Calculated properties

AgCuO4S (space group I-4) was studied in SCAN, where its calculated band gap Eg equals 0.48 eV.
Within r²SCAN, cubic perovskite BaNpO3 is found to have a volume of 17.1 Å3/atom.